{"formula": "CuTi₃", "sg": "P4/mmm, #123", "case": "(1 1 0) surface plane, 8.1 Å thin film", "xc": "PET-OMat-S (machine-learned potential)", "surface energy per unit area [J m-2]": 1.7}
{"formula": "NiSc₃Zn₂", "sg": "P4/mmm, #123", "case": "(1 1 0) surface plane, 4.6 Å thin film", "xc": "HSE", "remark": "doubtful: it includes the strain energy of another functional's geometry", "surface energy per unit area [J m-2]": 1.4}
{"formula": "Cl₆Cs₂Mn", "sg": "Fm3̄m, #225", "case": "(1 1 0) surface plane, 3.6 Å thin film", "xc": "r²SCAN", "surface energy per unit area [J m-2]": 0.2}
{"formula": "CNSc₄", "sg": "C2/m, #12", "case": "(0 1 0) surface plane, 6.5 Å thin film", "xc": "HSE", "remark": "doubtful: it includes the strain energy of another functional's geometry", "surface energy per unit area [J m-2]": 2.0}
{"formula": "SrCaHgAs2", "sg": "Cmc21", "case": "(100) surface, 8.7 Å film", "xc": "GGA-PBEsol", "surface energy per unit area [J m-2]": 0.9}
{"formula": "cuprous oxide (Cu₂O)", "sg": "Pn3̄m, #224", "case": "(3 1 1) surface plane, 6.4 Å thin film", "xc": "MACE-MPA-0 (machine-learned potential)", "surface energy per unit area [J m-2]": 0.7}
{"formula": "Ag₂CoCu₃", "sg": "P3̄m1, #164", "case": "(101̄0) surface plane, 9.2 Å thin film", "xc": "PET-OMat-S (machine-learned potential)", "surface energy per unit area [J m-2]": 1.0}
{"formula": "CoRhRu", "sg": "I4mm, #107", "case": "(1 1 0) surface plane, 9.3 Å thin film", "xc": "r²SCAN", "remark": "doubtful: it includes the strain energy of another functional's geometry", "surface energy per unit area [J m-2]": 2.6}
{"formula": "Br₅InTl₄", "sg": "I4/m, #87", "case": "(1 0 0) surface plane, 20.7 Å thin film", "xc": "PET-MAD-S 1.6 (machine-learned potential)", "surface energy per unit area [J m-2]": 0.1}
{"formula": "BaMgPdSr", "sg": "R3m, #160", "case": "(112̄0) surface plane, 6.9 Å thin film", "xc": "HSE", "remark": "doubtful: it includes the strain energy of another functional's geometry", "surface energy per unit area [J m-2]": 0.5}
{"formula": "Co₃Cu", "sg": "R3̄m, #166", "case": "(112̄0) surface plane, 4.9 Å thin film", "xc": "GGA-PBEsol", "surface energy per unit area [J m-2]": 2.6}
{"formula": "AlCoNiPt", "sg": "R3m, #160", "case": "(112̄0) surface plane, 4.0 Å thin film", "xc": "HSE", "remark": "doubtful: it includes the strain energy of another functional's geometry", "surface energy per unit area [J m-2]": 1.5}
{"formula": "MoN₂Zn", "sg": "P6₃/mmc, #194", "case": "(112̄0) surface plane, 5.8 Å thin film", "xc": "GGA-PBEsol", "surface energy per unit area [J m-2]": 2.7}
{"formula": "FeNi₂Pt₂", "sg": "R3m, #160", "case": "(112̄0) surface plane, 5.3 Å thin film", "xc": "GGA-PBEsol", "surface energy per unit area [J m-2]": 2.4}
{"formula": "HgS₃SeZn₃", "sg": "R3m, #160", "case": "(112̄0) surface plane, 9.8 Å thin film", "xc": "r²SCAN", "surface energy per unit area [J m-2]": 0.4}
{"formula": "IrIn2BiO8", "sg": "Cmmm", "case": "(010) surface, 10.4 Å film", "xc": "mBEEF", "remark": "not the ground state; doubtful: it includes the strain energy of another functional's geometry", "surface energy per unit area [J m-2]": 0.5}